Calculated properties

When a neutral vacant Mo site (VMo) in D022 MoNi3 (supercell of 36 atoms) is calculated with HSE06 hybrid DFT, the N(E) within ~0.4 eV of EF is 0.458 states/eV per atom.

When a neutral vacant Cr site (VCr) (site 2 of 4) in Zr3Cr8Al [P3m1, #156] (supercell of 36 atoms) is calculated with mBEEF, the N(E) within ~0.4 eV of EF is 0.994 states/eV per atom.

We ran rVV10 on an As dopant on a S site (AsS) (site 3 of 7) in TaW3S7Te [P3m1, #156] (1-in-28 replacement) and found that its N(E) within ~0.4 eV of EF is 0.318 states/eV per atom.

When a neutral vacant In site (VIn) in Pd4Au3In2 [C2/m, #12] (supercell of 36 atoms) is calculated with DFT (PBEsol) (remark: doubtful), the N(E) within ~0.4 eV of EF is 0.404 states/eV per atom.

When AsP3 [R3m, #160] is calculated with BEEF-vdW, the N(E) within ~0.4 eV of EF is 0.183 states/eV per atom.

We ran HSE06 hybrid DFT on a neutral vacant Mn site (VMn) (site 2 of 2) in CrMn3S6 [R-3, #148] (supercell of 30 atoms) and found that its N(E) within ~0.4 eV of EF is 0.241 states/eV per atom, its spin polarisation in the vicinity of the Fermi level is 89.36 %, its total spin moment per cell is 20 Bohr magnetons and its maximum local spin moment is 3.823 Bohr magnetons.

We ran DFT (PBEsol) on a Fe dopant on a Ru site (FeRu) (next to 4 Al and 4 Ti) in Ti3Ru4Al [Pmmm, #47] (1-in-16 replacement) and found that its N(E) within ~0.4 eV of EF is 0.448 states/eV per atom.

We ran DFT (PBEsol) on a B dopant on a C site (BC) (site 4 of 8) in ordered Hf0.625Ti0.375C [Cm, #8] (1-in-24 replacement) and found that its N(E) within ~0.4 eV of EF is 0.175 states/eV per atom.